Crystal & Space group & System & Method & Conduction band minimum below the vacuum level [eV] \\
\hline
(100) AgGeNbO5 surface & C2/c & terminated by O over O and AgGeNbO, from the bulk band edges & HSE06 & 3.39 \\
(001) Ag2InGaTe4 surface & I-4 & terminated by half a layer of Te over AgIn, from the bulk band edges & HSE06 & 3.76 \\